With LAK on r2SCAN geometries, we obtain for an O atom (bonded to 2 In and 1 Ga; 3.71 Å from the defect) at an O vacancy (charge 0; the missing O was bonded to 2 In and 2 Zn; nearest metals Zn at 1.7 Å, In at 1.9 Å, In at 2.1 Å, Zn at 2.6 Å and Zn at 3.2 Å) in amorphous InGaZnO<sub>4</sub> quenched at 270 K/ps (remark: such values missed their lab check; a learned potential made the glass) a NQCC C_Q for ¹⁷O of 5.01 MHz.